Computed values

r2SCAN meta-GGA predicts that the (010) face of PtSbSe in #31 (film thickness 20.7 Å) has a workfunction of 4.41 eV.
DFT (PBEsol) gives the (10-10) face of CoNi₂Ga₆ in #164 (film thickness 13.8 Å) a density of states within about 0.2 eV of the Fermi energy of 0.555 states/eV per atom.
DFT (PBEsol) predicts that Ag3PSe4 in Pmn21 has a theoretical energy gap of 0.34 eV.
r2SCAN meta-GGA gives the Si_As defect in ZrPt₅As in #123 (1 out of 4) an a-axis length of 4.028 Å, a c-axis lattice parameter of 7.094 Å, an average distance from the impurity site to the 8 nearest atoms of 2.497 Å and an atomic volume change ΔΩ/Ω_0 of -1.198 %.
optPBE-vdW predicts that LaCrCl₃F₃ in #42 has an enthalpy of formation of -2.68 eV atom⁻¹.
DFT-LDA predicts that K2In2I5Br in P1 (remark: doubtful: it includes the strain energy of another functional's geometry) has an enthalpy of formation of -1.29 eV atom⁻¹.
DFT (PBEsol) predicts that HfPtSi₂ in #31 has an average volume per atom of 15.2 Å³/atom.
vdW-DF2 gives the Zn_Ga defect (site 2 of 2) in In₄Ga₃Sb₇ in #119 (1 out of 6) (remark: doubtful: it includes the strain energy of another functional's geometry) a substitution energy of 0.19 eV.
DFT (PBEsol) gives TiRhCu₄ in #216 an average volume per atom of 12.3 Å³/atom.
DFT (PBEsol) gives the neutral Mg_Sc defect (14-fold site) in MgSc₃Au₂ in #123 (54 atoms per supercell) a density of states within about 0.4 eV of the Fermi energy of 0.905 states/eV per atom.
r2SCAN meta-GGA predicts that Co₃NiGe₈ in #5 has an a-axis length of 5.636 Å, a unit cell dimension b of 10.78 Å and a c-axis lattice parameter of 5.626 Å.
BEEF-vdW gives Zn₃In₂Ge₃N₈ in #35 a density of states within about 0.4 eV of the Fermi energy of 0.084 states/eV per atom.
r2SCAN meta-GGA predicts that the neutral V_Cs defect in CsAu₃S₂ in #164 (36-atom supercell, referenced to the pure elements) (remark: doubtful) has a defect formation energy of 3.85 eV.
DFT-LDA gives the (11-20) face of AgAl₇ in #166 (film thickness 5.7 Å) a workfunction of 4.31 eV.
r2SCAN+SOC gives the Se_Zn defect in chalcopyrite-type ZnGeP₂ (1 out of 8) a substitution energy of 3.19 eV.
r2SCAN+SOC gives the (100) surface of TiNb2Mo3 in Cmm2 (9.5 Å film) a workfunction of 3.70 eV.
OFR2 predicts that Sc₂Ir₃Ga in #164 has a density of states within about 0.4 eV of the Fermi energy of 0.233 states/eV per atom.
r2SCAN meta-GGA gives the W_Pt defect in niggliite (PtSn) (1 out of 16) an a-axis length of 4.150 Å, a c-axis lattice parameter of 5.475 Å, an average distance from the impurity site to the 8 nearest atoms of 2.755 Å and an atomic volume change ΔΩ/Ω_0 of 0.630 %.
r2SCAN-L gives the neutral V_C defect in Zr₃NbC₂N₂ in #187 (32-atom supercell, referenced to the pure elements) (remark: doubtful: it includes the strain energy of another functional's geometry) a defect formation energy of 0.96 eV.
LDA+U gives CaCu₃Sn₄O₁₂ in #204 a maximum spin magnetic moment on a single atom of 0.629 μB.
SevenNet-0+D3(BJ) (machine-learned potential) gives the (010) face of Cd₂HgS₃ in #36 (film thickness 7.2 Å) a γ_surf of 0.43 J/m².
DFT (PBEsol) predicts that InAu2Sb in Cm has an average volume per atom of 22.7 Å³/atom.
r2SCAN meta-GGA predicts that the (010) face of BaAgBiSe₃ in #11 (film thickness 6.4 Å) has a theoretical energy gap of 1.23 eV.
r2SCAN meta-GGA predicts that Ba4Ca8AlPb3 in Cm has a density of states within about 0.4 eV of the Fermi energy of 0.641 states/eV per atom and an enthalpy of mixing ΔH_mix from the Cmcm end members BaCa₂Al and BaCa₂Pb of 0.385 meV atom⁻¹.
DFT (PBEsol) predicts that LaFeAl₄ in #51 has a density of states within about 0.4 eV of the Fermi energy of 0.609 states/eV per atom, a VRH shear modulus G of 59.70 GPa, an isotropic Young's modulus in the Voigt–Reuss–Hill (VRH) scheme of 146.4 GPa, a Poisson's ratio from the Hill-averaged bulk and shear moduli of 0.226, a longitudinal wave velocity of the polycrystalline aggregate of 5.998 km/s and an isotropic aggregate V_S of 3.567 km/s.
DFT (PBEsol) predicts that the (001) face of ZrIr₂ in #141 (film thickness 6.2 Å) has a workfunction of 4.71 eV.
HSE06 hybrid DFT gives the neutral V_Si defect (10-fold site) in Mo₃Si₄ in #139 (35 atoms per supercell) a density of states within about 0.4 eV of the Fermi energy of 0.238 states/eV per atom.
HISS+SOC predicts that the (001) surface of LaAs2 in P21/c (10.2 Å film) has an IP of 3.93 eV.
HSE06 hybrid DFT gives GaBiTe₂ in #166 a theoretical energy gap of 0.37 eV.
r2SCAN meta-GGA gives the Ga_Fe defect (site 1 of 2) in Fe₃O₄ in #38 (1 out of 18) a substitution energy of -0.51 eV.
r2SCAN+rVV10 gives a sheet of TeSe2 an IP of 5.79 eV.
r2SCAN meta-GGA gives a two-dimensional crystal of VTe₄ (remark: doubtful) a workfunction of 5.06 eV.